First-principles data

* tetragonal TiMnIr$_{8}$ (space group P4/m): DFT (PBEsol) E$_{mix}$ (ref. MnIr$_{4}$ and TiIr$_{4}$, both I4/m) -6.850 meV atom⁻¹, ν$_{VRH}$ 0.244, longitudinal wave velocity of the polycrystalline aggregate 5.473 km/s, transverse wave speed c$_{T}$ in a polycrystalline solid 3.186 km/s, Debye characteristic temperature from elastic data 437.9 K